With DFT (PBE), we obtain for VMnN [I-4m2] (remark: doubtful) a density of states within about 0.2 eV of the Fermi level of 0.657 states/eV per atom, a spin polarisation near the Fermi level of 2.84 % and a largest spin moment on one atom of 2.164 μB. With r2SCAN meta-GGA, we obtain for HfZr2TiN4 [P2/m] (+2.4% biaxial strain in the (001) plane) a density of states within about 0.2 eV of the Fermi level of 0.378 states/eV per atom, an energy relative to the unstrained cell of 17.76 meV/atom and a mean in-plane stress, positive in tension of 10.55 GPa. Calculations on cubic SrRuO3 [Pm-3m] (at 3 GPa) with DFT (PBE) (remark: not the ground state) yield a density of states within about 0.2 eV of the Fermi level of 0.417 states/eV per atom, a spin polarisation near the Fermi level of -7.13 % and a largest spin moment on one atom of 1.067 μB. Experiment gives SrRuO3 (perovskite, Pnma) at ambient pressure an ordered moment of 1.4 μB (for Ru, neutron diffraction). Calculations on SnPbGe2 [R3m] with RPBE yield a density of states within about 0.2 eV of the Fermi level of 0.141 states/eV per atom. Calculations on GeSiPAs [R3m] with DFT-LDA yield a density of states within about 0.2 eV of the Fermi level of 0.285 states/eV per atom and a mean Fermi velocity of 10.42 10⁵ m/s. With r2SCAN+D3(BJ), we obtain for LiInO2 [P4/mmm] a density of states within about 0.2 eV of the Fermi level of 0.068 states/eV per atom. Calculations on Ba2Pd4PSb3 [P4mm] (using the Ba2Pd4PAs3 cell parameters) with PW91 yield a density of states within about 0.2 eV of the Fermi level of 0.386 states/eV per atom. With r2SCAN meta-GGA, we obtain for α-Bi a density of states within about 0.2 eV of the Fermi level of 0.072 states/eV per atom. Calculations on CoSe [P63/mmc] with DFT (PBE) yield a density of states within about 0.2 eV of the Fermi level of 1.009 states/eV per atom and a mean Fermi velocity of 3.369 10⁵ m/s. Calculations on RuCu2 [Fm-3m] with DFT (PBEsol) (remark: doubtful) yield a density of states within about 0.2 eV of the Fermi level of 0.674 states/eV per atom, a mean Fermi velocity of 2.425 10⁵ m/s and a spin polarisation near the Fermi level of -37.73 %. Calculations on α-NiS (P-3m1 symmetry prior to optimization) with RPBE yield a density of states within about 0.2 eV of the Fermi level of 0.685 states/eV per atom and a mean Fermi velocity of 3.238 10⁵ m/s. With DFT-LDA, we obtain for WHfCSi [R3m] (remark: doubtful) a density of states within about 0.2 eV of the Fermi level of 0.297 states/eV per atom. Calculations on ZrW2TiSi4 [Pmm2] with DFT (PBEsol) yield a density of states within about 0.2 eV of the Fermi level of 0.412 states/eV per atom. With revTPSS, we obtain for TaNb2B2 [P4/mbm] ((001) plane strained biaxially by +4.5%) a density of states within about 0.2 eV of the Fermi level of 0.346 states/eV per atom. Calculations on a sheet of MoReS4 with PBEsol+SOC yield a density of states within about 0.2 eV of the Fermi level of 0.584 states/eV per atom. Calculations on CoBC [P-6m2] (at 6 GPa) with DFT (PBEsol) yield a density of states within about 0.2 eV of the Fermi level of 1.002 states/eV per atom, a mean Fermi velocity of 1.977 10⁵ m/s, a spin polarisation near the Fermi level of -85.38 % and a largest spin moment on one atom of 1.509 μB. Calculations on Nb2WCN2 [P3m1] with DFT (PBEsol) yield a density of states within about 0.2 eV of the Fermi level of 0.193 states/eV per atom. With SCAN, we obtain for an atomically thin sheet of PdPtAsI (isotropic in-plane strain of +1%) a density of states within about 0.2 eV of the Fermi level of 0.323 states/eV per atom. Calculations on In2Bi [P6/mmm] with r2SCAN meta-GGA (remark: doubtful) yield a density of states within about 0.2 eV of the Fermi level of 0.393 states/eV per atom. Calculations on Zn3CSe [Pmmm] with DFT (PBEsol) yield a density of states within about 0.2 eV of the Fermi level of 0.148 states/eV per atom. With r2SCAN meta-GGA, we obtain for KErH2 [P-3m1] (using the KLaH2 cell parameters) a density of states within about 0.2 eV of the Fermi level of 0.679 states/eV per atom, a mean Fermi velocity of 1.370 10⁵ m/s, a spin polarisation near the Fermi level of -75.66 % and a largest spin moment on one atom of 2.848 μB. Calculations on LaYTi2O6 [P4/mmm] with DFT (PBE) yield a density of states within about 0.2 eV of the Fermi level of 0.373 states/eV per atom. With rSCAN, we obtain for Li3Ag3PAs [P3m1] (+1% uniaxial strain along [0001]) a density of states within about 0.2 eV of the Fermi level of 0.027 states/eV per atom. Calculations on Sr2PtO2S2 [Imm2] with r2SCAN meta-GGA (remark: doubtful) yield a density of states within about 0.2 eV of the Fermi level of 0.082 states/eV per atom. Calculations on γ-TiH [P42/mmc] ((001) plane strained biaxially by -2.4%) with TPSS (remark: doubtful: the k-mesh, or the interpolation on it, may be too coarse) yield a density of states within about 0.2 eV of the Fermi level of 0.542 states/eV per atom. Calculations on MoWO5 [I4mm] with DFT (PBE) yield a density of states within about 0.2 eV of the Fermi level of 0.409 states/eV per atom. With DFT (PBE), we obtain for ZrRuCoSi2 [I-4m2] a density of states within about 0.2 eV of the Fermi level of 0.497 states/eV per atom, a Drude plasma energy (mean over directions) of 4.313 eV, a Drude plasma energy (in the basal plane) of 3.697 eV, a Drude plasma energy (along c) of 5.337 eV, a resistivity times mean free path, ρλ (mean over directions) of 13.64 10⁻¹⁶ Ω m² and a resistivity times mean free path, ρλ (in the basal plane) of 17.03 10⁻¹⁶ Ω m². Calculations on TaNb3C4 [R-3m] with r2SCAN meta-GGA yield a density of states within about 0.2 eV of the Fermi level of 0.350 states/eV per atom. With DFT (PBE), we obtain for Be4CuAl [F-43m] ((110) plane strained biaxially by -4.5%) a density of states within about 0.2 eV of the Fermi level of 0.149 states/eV per atom and a mean in-plane stress, positive in tension of -16.45 GPa. Calculations on C11b NbSi2 [I4/mmm] with DFT (PBE) yield a density of states within about 0.2 eV of the Fermi level of 0.314 states/eV per atom and a mean Fermi velocity of 6.682 10⁵ m/s. With r2SCAN meta-GGA, we obtain for TiAs [P63/mmc] (P63/mmc symmetry prior to optimization) a density of states within about 0.2 eV of the Fermi level of 0.467 states/eV per atom, a shear modulus (Hill average) of 80.27 GPa, a Young's modulus (Hill average) of 198.9 GPa, an elastic constant C11 of 202.7 GPa, an elastic constant C12 of 75.81 GPa and an elastic constant C13 of 92.90 GPa. Calculations on ZrNbN2 [P4/mmm] with r2SCAN meta-GGA yield a density of states within about 0.2 eV of the Fermi level of 0.437 states/eV per atom.